Calculated properties

compound, symmetry, system, method, result
NbS8TaTiZr, #10, -, LDA, density of states within about 0.4 eV of the Fermi level 0.404 states/eV per atom
Ge3Mo2Si, #6, +3% biaxial strain in the (001) plane, r²SCAN, "density of states within about 0.4 eV of the Fermi level 0.118 states/eV per atom; energy relative to the unstrained cell 28.93 meV/atom; mean in-plane stress, positive in tension 9.705 GPa"
Pt4SSe3Te4, #156, +2% uniaxial strain along [0001], LDA, density of states within about 0.4 eV of the Fermi level 0.357 states/eV per atom
Lu2CoZn4Pb4, Pmm2, -, LAK, density of states within about 0.4 eV of the Fermi level 0.446 states/eV per atom